Q: What does r2SCAN give for Y3MgN (space group Pm-3m)?
A: The net magnetic moment μ is 0.0 μB/atom.

Q: What does r²SCAN+rVV10 give for WB2S4 (space group R3m)?
A: The net magnetic moment μ is 0.0 μB/atom.

Q: What does r2SCAN give for iridium(III) oxide (space group R-3c)?
A: The net magnetic moment μ is 0.0 μB/atom.

Q: What does PBEsol give for YThH4 (space group I41/amd)?
A: The net magnetic moment μ is 0.0 μB/atom.

Q: What does SCAN give for BaLaIr2Si6 (space group P4mm)?
A: The net magnetic moment μ is 0.0 μB/atom.

Task: estimate the r2SCAN result for InTiNb2O6 (space group P6_3/mcm).
Answer: net magnetic moment μ 0.0 μB/atom

Task: estimate the PBEsol result for NaSc2ZrO2N2 (space group R-3m).
Answer: net magnetic moment μ 0.0 μB/atom

Q: What does r²SCAN+rVV10 give for K2SrTe (space group I4/mmm) (remark: the magnetic order is undecided)?
A: The net magnetic moment μ is 0.1 μB/atom.